Computed values

DFT (r2SCAN) predicts that CsKAg2ZrS4 [P2] has an average volume per atom of 28.4 Å³ per atom.